DFT results

PBEsol, with the gap widened to HSE06's predicts that zinc blende AlSb has an optical dielectric constant ε$_∞$ with the gap opened to match HSE06 of 10.5 and a static permittivity ε$_s$ (HSE06-corrected band gap) of 11.8.

Experiment gives Pr3Si2S8I (C2/c) a density of 4.326 g/cm³ (monoclinic, single crystal, calculated from X-ray cell). r2SCAN+rVV10 predicts that Pr$_3$Si$_2$S$_8$I (C2/c) has a volumetric mass density of 4.24 g/cc and an energy above the convex hull of competing phases of -36 meV per atom.

phonons alone in r2SCAN, at 300 K gives SrCa2Ga2Si2 (Immm) an electron λ$_{mfp}$ (300 K, r2SCAN, any SOC correction applied) of 8.6 nm and an intrinsic (phonon-limited) resistivity ρ$_e$-ph at T = 300 K (r²SCAN plus SOC correction, if any) of 45.59 micro-ohm cm.

r2SCAN predicts that intermetallic Sc$_2$CuAl$_2$ (C2/m) has a theoretical electronic band gap of 0.0 eV.

r2SCAN, with independent particles predicts that the calcium nickel gallium oxide Ca$_2$NiGaO$_5$ (Ima2) (gap: HSE06, wavelength: 248, period: 100, width: 30, height: 150) has a n (film, λ = 248 nm) of 2.00 and an extinction coefficient k of the film at 248 nm of 0.45.

r2SCAN predicts that intermetallic Zr$_6$PdBi$_2$ (P-62m) has a bulk elastic modulus of 114 GPa.

r2SCAN predicts that intermetallic Li$_2$MnPt$_9$ (P4/mmm) has a ΔH$_f$ of -0.5 eV atom⁻¹.

r2SCAN gives garnet-type Sr$_3$Y$_2$Ge$_3$O$_{12}$ an elastic shear modulus of 56 GPa and an E-modulus of 145 GPa.